Computed values

r²SCAN+rVV10 predicts that the Al(001)–fluorite-type CaF2(110) interface has a spacing of 2.34 Å.